Computed values

compound; symmetry; system; functional; remark; result
the gas-phase dissociative ionization e⁻ + AlBr3(py) → AlBr3⁺ + pyridine + 2 e⁻; -; py: pyridine; PBE0-D3(BJ)//ωB97X-D3(BJ); not checked against measurements; minimum energy thermochemically required for the reaction at 0 K 11.99 eV
a-InGaZnO₄ (low density, 5.53 g/cc); -; "In atom (neighbours O at 2.12, 2.15 and 2.17 Å; H at 1.78 Å; nearest metal Ga at 3.34 Å; 1.78 Å from the defect) at an O vacancy holding one H (charge 0; as H on metal; the missing O was bonded to 4 In; nearest metals In at 2.1 Å, In at 2.2 Å, In at 2.6 Å, In at 2.7 Å and Ga at 3.6 Å)"; HSE06 on r2SCAN geometries; "not checked against measurements; a learned potential made the glass; this method's Ga and In couplings were 30 to 70% too small in two measured radicals; the isotropic part lacks core polarization; this form is never the stable one in HSE06"; "isotropic hyperfine interaction with the indium-115 nucleus 642 MHz; principal hyperfine parameter Aii of ¹¹⁵In (smallest in magnitude) 573 MHz; principal ¹¹⁵In hyperfine coupling constant of intermediate magnitude 574 MHz; strongest principal hyperfine coupling to the indium-115 nucleus 779 MHz"
hydrogen-terminated 4H-SiC(0001) surface with one H bonded to each topmost Si; -; reaction Mo(CO)6 → Mo(CO)5* + CO, 0.98 nm² periodic slab model; ωB97M-V//r2SCAN+rVV10; "r2SCAN+rVV10 missed its lab check on barriers; on the hexagonally stacked one of this polytype's two terraces; the saddle may be that of another motion"; "activation energy from the adsorbed state 1.41 eV; ETS − E(separated reactants) 1.05 eV"
the gas-phase protolysis Al(CH3)2Cl + (CH3)2NNH2 → Al(CH3N(CH3)NH)(CH3)2 + HCl; -; -; PBE0-D3(BJ)//ωB97X-D3(BJ); -; ΔrH(298 K) 69.7 kJ mol⁻¹
dissociative electron capture by gaseous InF(NH₂)₂ to give In(NH₂)₂⁻ and atomic fluorine; -; -; r2SCAN-D4//ωB97X-D3(BJ); not checked against measurements; minimum energy thermochemically required for the reaction at 0 K 3.08 eV
W native oxide, modeled as a-WO₃ with 4.1 OH/nm²; -; "reaction O-H* + Ru(tmm)(CO)3 → O-Ru(CO)3(tmm·H)* (Ru(tmm)(CO)3 = tricarbonyl(trimethylenemethane)ruthenium) at a full inhibitor layer of (dimethylamino)trimethylsilane (bound by SiMe3(NMe2) + H* → SiC3H9* + C2H7N; 2.7 per nm²), less one molecule per cell,, 1.46 nm² slab cell, gas phase at 10 Pa"; transition-state theory on rev-vdW-DF2//r2SCAN+rVV10; "not checked against measurements; a higher saddle may lie on the way; no saddle was found; one patch of a glass that a learned potential made; the product can fall back, so it assumes a further step that takes 1 s; the products lie above the transition state; with estimated vibrations"; "log10 of the site-normalized net reaction rate in s⁻¹ at 150 °C, with competing channels neglected -32.0; log10 of the site-normalized net reaction rate in s⁻¹ at 250 °C, with competing channels neglected -28.6; log10 of the site-normalized net reaction rate in s⁻¹ at 350 °C, with competing channels neglected -26.2"
amorphous indium gallium zinc oxide with an atomic ratio of In:Ga:Zn = 2:3:1; -; "Ga atom (neighbours O at 1.82, 1.84, 1.85 and 1.90 Å; nearest metal Ga at 3.11 Å), defect-free quenched configuration #1"; HSE06 ΔSCF on r2SCAN geometries; "not checked against measurements; a learned potential made the glass"; Ga 2p core-level shift (CLS) from the mean Ga binding energy in the pristine film -0.15 eV
Ti interstitial inside the layer of free-standing monolayer 1T-PtSe₂; -; -; r2SCAN+rVV10; such values missed their lab check; "ε(−/0) − Ev 1.72 eV; Ec − ε(−/0) -0.15 eV; vacuum-referenced (0/-1) charge transition level -4.23 eV"
diamond (carbon); -; substitutional H impurity (HC), charge state +1, off-center H, free-carrier scattering neglected, defect concentration 1×10²⁰ cm⁻³; r2SCAN + T-matrix and Boltzmann transport; this method missed its lab check on dopants that give free carriers; "⟨τph-def⁻¹⟩ at 4 THz (IFC perturbation only) 0.57 ns⁻¹; ⟨τph-def⁻¹⟩ at 6 THz (IFC perturbation only) 3.8 ns⁻¹; ⟨τph-def⁻¹⟩ at 8 THz (IFC perturbation only) 34 ns⁻¹; ⟨τph-def⁻¹⟩ at 12 THz (IFC perturbation only) 99 ns⁻¹; ⟨τph-def⁻¹⟩ at 16 THz (IFC perturbation only) 180 ns⁻¹; ⟨τph-def⁻¹⟩ at 24 THz (IFC perturbation only) 120 ns⁻¹"
gas-phase dissociative electron attachment e⁻ + Ga(vinyl)2 → Ga(vinyl) + C2H3⁻; -; -; CCSD(T)//ωB97X-D3(BJ); not checked against measurements; minimum energy thermochemically required for the reaction at 0 K 1.06 eV
gas-phase reaction AlH2(OSiMe3) → AlH2 + OSiMe3; -; -; ωB97M(2)//PBE0-D3(BJ); not checked against measurements; BDE_298 567.1 kJ mol⁻¹
gas-phase reaction Zr(NMe2)(OiPr)3 → Zr(NMe2)(OiPr)2 + OiPr; -; -; a collision-limit estimate on ωB97M(2)//PBE0-D3(BJ); not checked against measurements; "upper-bound log10 k(p→∞) at 200 °C, with k in s⁻¹ -33.0; upper-bound log10 k(p→∞) at 300 °C, with k in s⁻¹ -23.6; upper-bound log10 k(p→∞) at 400 °C, with k in s⁻¹ -17.1"
a free-standing (001) film of 6 cation layers cut from tetragonal (P42/nmc) Hf0.5Zr0.5O2; -; indexed on a 3.6 × 3.6 × 5.2 Å cell, Hf and Zr in alternate planes, with 2 HF taken up on each face per 26 Å² cell; r2SCAN+rVV10; "not checked against measurements; it may have no barrier to the lower form; only metastable"; "interlayer separation Δz between cation planes 1 and 2 (plane 1 at the surface, two-face average) 2.779 Å; interlayer separation Δz between cation planes 2 and 3 (plane 1 at the surface, two-face average) 2.562 Å; interlayer separation Δz between cation planes 3 and 4 (plane 1 at the surface, two-face average) 2.569 Å"
wurtzite gallium(III) nitride; -; missing N atom complexed with Zn replacing Ga (VN–ZnGa), charge +2, atom: Ga with 3 N at 1.87 Å, 2.3 Å from the defect; r2SCAN ΔSCF; such values missed their lab check, which had only other elements; "Ga 2p core-electron binding energy shift (ΔCEBE) relative to the pristine lattice 1.64 eV; Ga 2p BE shift due to initial-state effects, relative to the perfect lattice 1.76 eV; ΔEB(Ga 2p) due to final-state effects (vs. the pristine host) -0.12 eV"
the reaction HMe-amd* → Me-amd* + H* on Co/Si-terminated CoSi(100); -; HMe-amd: N,N'-dimethylacetamidine, Me-amd: N,N'-dimethylacetamidinate; optB88-vdW//rev-vdW-DF2; the same calculation in rev-vdW-DF2 missed its lab check; "activation energy from the adsorbed reactant 0.67 eV; ETS − E(gas-phase reactant) -1.24 eV"
amorphous indium gallium zinc oxide with an atomic ratio of In:Ga:Zn = 1:3:2; -; "Ga atom (bonded to 4 O; 2.64 Å from the defect) at interstitial H (charge -1; as a hydroxyl; nearest metals Ga at 2.5 Å, Zn at 2.5 Å, Ga at 2.6 Å, In at 3.0 Å and Zn at 3.4 Å)"; HSE06 on r2SCAN geometries; "such values missed their lab check; a learned potential made the glass; metals trap two of the electrons, and in HSE06 such forms are almost never as stable as charge +1; the sign means little, as η is near 1"; ⁷¹Ga quadrupole coupling C_Q (eQV_zz/h) -10.3 MHz
the reaction SiCl4* → SiCl3* + Cl* on Si-terminated Mo3Si(110); -; -; harmonic transition-state theory on RPBE//rev-vdW-DF2; DFT didn't follow the whole path; "log10 of the reverse rate coefficient in s⁻¹ per surface site at 300 °C, for unit coverages of the reacting species 0.0; log₁₀ of the surface reaction probability per collision from the gas phase at 300 °C -12.0"
dissociative attachment process e + WOCl₄(OH₂) → O⁻ + WCl₄(OH₂) in the gas phase; -; -; B2GP-PLYP-D3(BJ)//ωB97X-D3(BJ); not checked against measurements; minimum energy thermochemically required for the reaction at 0 K 4.95 eV
amorphous indium gallium zinc oxide with an atomic ratio of In:Ga:Zn = 1:3:6; -; "Zn atom (bonded to 4 O; 2.79 Å from the defect) at an O vacancy holding one H (charge -1; as H on metal; the missing O was bonded to 1 In and 2 Zn; nearest metals Zn at 1.8 Å, In at 2.1 Å, Zn at 2.8 Å, Zn at 2.8 Å and Zn at 3.0 Å)"; r²SCAN; "such values missed their lab check; a learned potential made the glass; it may ionize in a larger cell; metals trap two of the electrons, and in HSE06 such forms are almost never as stable as charge +1"; "⁶⁷Zn quadrupole coupling constant (C_Q) 17.1 MHz; electric field gradient asymmetry parameter 0.17"
β-Si3N4(0001) with 6.0 NH2 and 6.0 NH per nm²; -; "surface N atom (bonded to 2 H and Si, and to Al of the adsorbate; donating an H bond to N; level with the adsorbate-free surface's top heavy atom) beside intact adsorbed AlEt3, coverage 0.67 per nm²"; HSE06 ΔSCF on r2SCAN+rVV10 geometries; its lab check passed, but had no case like this; "binding energy Eb of the nitrogen 1s level with respect to the vacuum level of the surface without adsorbates (calibrated to one measured line) 402.70 eV; N 1s chemical shift referenced to the substrate's own N 1s line 2.26 eV"
AlSb (aluminum antimonide); F4̄3m; slip by 1/2[11̄0] on the (111) plane, shuffle set, p = 2×10²⁰ cm⁻³; PBEsol on r2SCAN geometries; not checked against measurements; unstable SFE with both in-plane and out-of-plane relaxation 726 mJ/m²
N₂O on low-cristobalite SiO₂(101) with OSiMe3 and OH densities of 2.4 and 2.4 per nm², respectively; -; molecularly adsorbed at 0.61 per nm²; r2SCAN+rVV10; "one of several forms of this termination; at best metastable, as a reacted form is lower in r2SCAN+rVV10"; "shortest H···N hydrogen-bond distance (surface O-H donor) 2.10 Å; largest change in d(N–O) from the free to the adsorbed molecule -0.003 Å; largest change in N-N bond length on adsorption -0.003 Å"
antipolar Pbca ZrO₂ (100) slab in vacuum (6 cation layers); -; ε∥ = +1.5% (biaxial), both faces clean, (hkl) in the 10.1 × 5.3 × 5.1 Å setting; HSE06 on r2SCAN+rVV10 geometries; "not checked against measurements; the k-mesh can miss a band edge"; "VBM depth below the mean vacuum level of the two faces 8.12 eV; electron affinity averaged over both surfaces 3.11 eV; theoretical band gap (counting any surface states) 5.0 eV"
silicon-I; -; Te–vacancy pair (VSi–TeSi), charge -1, spin 1/2, about Cs symmetry, nucleus: Si with 3 Si at 2.36 to 2.40 Å, with the most spin, mean of 2 alike; HSE; the isotropic part lacks core polarization; "weakest principal silicon-29 hyperfine coupling -324 MHz; ²⁹Si hyperfine parameter A2 (principal values ordered by magnitude) -328 MHz; largest-magnitude principal value of the ²⁹Si hyperfine tensor -397 MHz"
gas-phase reaction SiMe3(iPr-amd) → SiMe3 + iPr-amd; -; iPr-amd: N,N'-diisopropylacetamidinato; r2SCAN-D4//PBE0-D3(BJ); not checked against measurements; BDE_298 348.1 kJ mol⁻¹
clean (110) surface of tungsten; -; "reaction triazole → C2H3N3* (with its ring open; triazole = 1,2,4-triazole), 1.13 nm² periodic slab model"; r2SCAN+rVV10; this method missed its lab check on barriers; "activation energy from the adsorbed state 0.34 eV; ETS − E(separated reactants) -2.23 eV"
bare TiN(100); -; "reaction CH3S* → CH3* + S* at a full inhibitor layer of methanethiol (bound by MeSH → CH3S* + ½ H2; 6.2 per nm²), 1.78 nm² cell"; rev-vdW-DF2//r2SCAN+rVV10; "r2SCAN+rVV10 missed its lab check on layers' densities and losses; the products may lie far above their lowest places"; reaction energy before product desorption 1.14 eV
the gas-phase reaction Si(NH2)(OMe)3 → Si(NH2)(OMe)2 + OMe; -; -; ωB97M-V//PBE0-D3(BJ); not checked against measurements; "BDE_298 515.9 kJ mol⁻¹; reaction free energy at 298 K and 1 bar 463 kJ mol⁻¹; reaction free energy at 500 K and 1 bar 426 kJ mol⁻¹; reaction free energy at 700 K and 1 bar 389 kJ mol⁻¹"
Ge-substituted InP (F-43m, 3.12% Ge occupancy on the P site, 6.1×10²⁰ cm⁻³); -; periodically repeated neutral impurity, at the pure host's r2SCAN+rVV10 lattice constants, SOC not included; HSE06 on r2SCAN geometries; not checked against measurements; "doping-induced shift of the lowest sublevel of the split valence band edge -0.494 eV; spectral weight of the lowest sublevel of the split valence band edge 15 %; doping-induced shift of the second-lowest sublevel of the split valence band edge 0.201 eV; spectral weight (SW) of the second lowest of the levels split from the top of the valence band 84 %"
zinc blende Ga₀.₇₅Sc₀.₂₅N in which O replaces 12.5% of the anions and 4.17% of the cation sites are vacant for charge compensation; -; stress-free, Ga₃₄Sc₁₂N₄₂O₆ SQS supercell, one configuration; GGA-PBEsol; not checked against measurements; lattice parameter a 4.583 Å
periclase (magnesia); -; Fe replacing Mg (FeMg), q = +1, spin state 2S = 5; r²SCAN; -; isotropic on-site force constant of Fe 15.7 eV/Å²
amorphous In-Ga-Zn oxide (In:Ga:Zn = 1:1:2); -; random atom, defect-free; r2SCAN ΔSCF; "not checked against measurements; a learned potential made the glass"; "mean shift in O 1s core-electron binding energy (ΔCEBE) across the 4 sites whose first coordination shell is 2 In, 1 Ga and 1 Zn, measured from the O average in the defect-free film 0.08 eV; average O 1s binding energy of the 3 sites bonded to 2 In and 2 Zn minus the average for O in the defect-free film -0.15 eV; mean shift in O 1s core-electron binding energy (ΔCEBE) across the 7 sites whose first coordination shell is 1 In, 1 Ga and 1 Zn, measured from the O average in the defect-free film -0.22 eV; mean shift in O 1s core-electron binding energy (ΔCEBE) across the 4 sites whose first coordination shell is 1 In, 1 Ga and 2 Zn, measured from the O average in the defect-free film -0.14 eV; average O 1s binding energy of the 8 sites bonded to 1 In and 3 Zn minus the average for O in the defect-free film -0.16 eV; O 1s core-level shift (CLS) averaged over the 3 sites with 4 Zn as bonded neighbours and referenced to the mean O binding energy in the defect-free film -0.02 eV"